Co₂Zn₃ (space group P4₁32) by DFT-r2SCAN → shear modulus 61 GPa, Young's modulus 159 GPa
Cs₅RbPtTe₂ (space group Amm2) by DFT-HSE06 → calculated band gap 2.3 eV
RhTe₂ (rhodium ditelluride) (space group C2/m) by r2SCAN+rVV10 → density 8.36 g/cm³, energy above competing phases -44 meV/atom, cohesive energy 4.09 eV/atom, states at Fermi level 0.19 per eV per atom; vs observed: RhTe2 (pyrite, Pa-3): density = 8.89 g/cm³ (polycrystal, X-ray density from lattice parameter)
PbCdAl2Hf9N6 (space group P3m1) by DFT-PBEsol → shear modulus 92 GPa, Young's modulus 231 GPa